Crystal, Symmetry, Method, Result
NaMgAs, P4/nmm, HSE06@PBE, calculated smallest direct gap 1.765 eV
Ti3NbN4, P4/mmm, r2SCAN+D3(BJ)-ATM, E_form -1.8 eV atom⁻¹